{"formula": "bare TiN(100)", "case": "reaction [C4H9S]* + Ru(EtCp)(NC4H4) → EtCp* + [C4H9S]Ru(NC4H4) (Ru(EtCp)(NC4H4) = (ethylcyclopentadienyl)(pyrrolyl)ruthenium) at a full inhibitor layer of butanethiol (bound by BuSH → C4H9S* + ½ H2; 5.6 per nm²), less one molecule per cell,, 1.78 nm² cell", "xc": "optB88-vdW//r2SCAN+rVV10", "remark": "not checked against measurements; from a constrained structure, not a true saddle; its electronic state is in doubt; the reference layer relaxed to a lower form", "ETS − E(separated reactants) [eV]": 3.84, "reaction barrier from the adsorbed state [eV]": 4.56}
{"formula": "native cobalt oxide, modelled as wurtzite CoO(0001) with 5.7 bridging OH/nm²", "case": "reaction Mo(C6H6)2 → C12H11Mo* + H* (by C-H scission), lateral cell area: 1.40 nm²", "xc": "rev-vdW-DF2//r2SCAN+rVV10", "remark": "not checked against measurements; a structure isn't fully relaxed; this method nearly closes the oxide's gap", "reaction energy to the adsorbed products, relative to the separated reactants [eV]": 0.59}
{"formula": "clean (111) surface of copper", "case": "tricarbonyl(trimethylenemethane)ruthenium adsorbed on a full inhibitor layer of 1,2,4-triazole (bound by triazole → C2H2N3* + ½ H2; 5.4 per nm²), less one molecule per cell,, lateral cell area: 1.48 nm²", "xc": "rev-vdW-DF2//r2SCAN+rVV10", "remark": "not checked against measurements; the inhibitors move aside, over an unknown barrier", "non-dissociative adsorption energy (negative if bound) [eV]": -0.43}
{"formula": "hydroxylated monoclinic ZrO2(-111), with 4.5 bridging OH per nm², carrying the product of O-H* + Ru(cymene)(chd) → O-Ru(cymene)(chd·H)*", "case": "reaction Ru(cymene)(chd·H)* + H2 → Ru(chd·H)(H2)* + cymene (with the co-reactant's H-H bond parted), 1.33 nm² surface unit cell, gas-phase pressure of 10 Pa", "xc": "transition-state theory on ωB97M-V//r2SCAN+rVV10", "remark": "not checked against measurements; a higher saddle may lie on the way; a lower path may exist; the saddle covers only part of the step", "log10 of the first-order rate constant for reaction of the adsorbed species, in s⁻¹, at 250 °C": 4.0}
{"formula": "a-SiO2 slab with 4.1 surface OH per nm²", "case": "tricarbonyl(trimethylenemethane)ruthenium adsorbed on a full inhibitor layer of (dimethylamino)dimethyl(3,3,3-trifluoropropyl)silane (bound by SiMe2(C2H4CF3)(NMe2) + H* → SiC5H10F3* + C2H7N; 2.1 per nm²), less one molecule per cell,, lateral cell area: 1.45 nm²", "xc": "transition-state theory on ωB97M-V//r2SCAN+rVV10", "remark": "not checked against measurements; one patch of a glass that a learned potential made; the slab has a lower form; with estimated vibrations", "Arrhenius parameter Ea of molecular desorption at 250 °C [eV]": 0.64, "log10(k_des/s⁻¹) for molecular desorption at 150 °C": 10.0, "log10(k_des/s⁻¹) for molecular desorption at 250 °C": 11.4, "log10(k_des/s⁻¹) for molecular desorption at 350 °C": 12.4}
{"formula": "clean (110) surface of tungsten", "case": "reaction [C6H5N]H* + Zr(NMe2)4 → [C6H5N]Zr(NMe2)3* + HNMe2 (Zr(NMe2)4 = tetrakis(dimethylamido)zirconium) at a full inhibitor layer of aniline (bound by aniline → C6H6N* + ½ H2; 2.7 per nm²), 1.48 nm² surface unit cell, gas-phase pressure of 10 Pa", "xc": "transition-state theory on rev-vdW-DF2//r2SCAN+rVV10", "remark": "not checked against measurements; with estimated vibrations", "Arrhenius activation energy of the reaction from the adsorbed state at 250 °C [eV]": 0.84, "log10 of the first-order rate constant for reaction of the adsorbed species, in s⁻¹, at 250 °C": -0.1, "log10(k_−1/s⁻¹) for the reverse step at 250 °C": 3.9, "log10 of the probability of reaction per gas-surface collision at 250 °C": -12.0}
{"formula": "a-HfO2 slab with 6.7 surface OH per nm²", "case": "reaction [C6H5N]H* + Y(MeCp)3 → [C6H5N]Y(MeCp)2* + MeCpH (Y(MeCp)3 = tris(methylcyclopentadienyl)yttrium) at a full inhibitor layer of aniline (bound by aniline + OH* → C6H6N* + H2O; 4.2 per nm²), 1.19 nm² surface unit cell, gas-phase pressure of 10 Pa", "xc": "transition-state theory on HSE06-D3(BJ)//r2SCAN+rVV10", "remark": "not checked against measurements; from a constrained structure, not a true saddle; one patch of a glass that a learned potential made; with estimated vibrations", "log10 of the first-order rate constant for reaction of the adsorbed species, in s⁻¹, at 250 °C": -26.7}
{"formula": "disordered RuO2 layer on Ru(0001), with 3.8 OH per nm² (a model of ruthenium's native oxide)", "case": "reaction O-[C4H12NSi]* + Hf(NMe2)4 → O-Hf(NMe2)3* + [C4H12NSi]NMe2 (Hf(NMe2)4 = tetrakis(dimethylamido)hafnium) at a full inhibitor layer of bis(dimethylamino)dimethylsilane (bound by SiMe2(NMe2)2 + H* → SiC4H12N* + C2H7N; 1.9 per nm²), 1.57 nm² cell", "xc": "r2SCAN+rVV10", "remark": "not checked against measurements; one patch of a glass that a learned potential made", "reaction energy to the adsorbed products, relative to the separated reactants [eV]": -0.76, "net reaction energy with reactants and products at infinite separation [eV]": -1.50}
{"formula": "clean (110) surface of molybdenum", "case": "reaction MoO2Cl2 → MoO2Cl2* (between the inhibitors) at a full inhibitor layer of hexanethiol (bound by HexSH → C6H13S* + ½ H2; 5.9 per nm²), 1.54 nm² surface unit cell, gas-phase pressure of 10 Pa", "xc": "transition-state theory on rev-vdW-DF2//r2SCAN+rVV10", "remark": "not checked against measurements; from a constrained structure, not a true saddle; other bonds change too; the inhibitors move aside, over an unknown barrier; the top may be a constrained point on the way into the layer; with estimated vibrations", "log10 of the site-normalised net rate (s⁻¹) at 250 °C, parallel reactions not considered": -17.4, "log10 of the site-normalised net rate (s⁻¹) at 400 °C, parallel reactions not considered": -13.6, "log10 of the site-normalised net rate (s⁻¹) at 550 °C, parallel reactions not considered": -11.2}
{"formula": "Cu2O(100) slab with 5.6 bridge-bonded OH per nm² (native Cu oxide model)", "case": "reaction C2H5O* + H2O → EtOH + OH* at a full inhibitor layer of ethanol (bound by EtOH + OH* → C2H5O* + H2O; 5.6 per nm²), lateral cell area: 1.43 nm²", "xc": "r2SCAN+rVV10", "remark": "this method missed its lab check on layers' densities and losses", "reaction barrier from the adsorbed state [eV]": 0.74, "ETS − E(separated reactants) [eV]": 0.54, "net reaction energy with reactants and products at infinite separation [eV]": 0.21}
{"formula": "clean (0001) surface of ruthenium", "case": "reaction [C6H17N2Si]* + Ru(acac)3 → acac* + [C6H17N2Si]Ru(acac)2* (Ru(acac)3 = tris(acetylacetonato)ruthenium) at a full inhibitor layer of bis(dimethylamino)dimethylsilane (bound by SiMe2(NMe2)2 → SiC6H17N2* + ½ H2; 1.9 per nm²), 1.57 nm² surface unit cell, gas-phase pressure of 10 Pa", "xc": "transition-state theory on optB88-vdW//r2SCAN+rVV10", "remark": "not checked against measurements; from a constrained structure, not a true saddle; with estimated vibrations", "log10 of the first-order rate constant for reaction of the adsorbed species, in s⁻¹, at 250 °C": -23.6}
{"formula": "clean (111) surface of iridium", "case": "reaction C4H9S* → C4H9* + S* at a full inhibitor layer of butanethiol (bound by BuSH → C4H9S* + ½ H2; 5.7 per nm²), lateral cell area: 1.59 nm²", "xc": "r2SCAN+rVV10", "dTS(S–C) of the bond cleaved in the reaction [Å]": 2.32, "lower limit on the imaginary-mode wavenumber at the TS [cm⁻¹]": 188, "Ea(with ZPE) − Ea(without ZPE) [eV]": -0.05}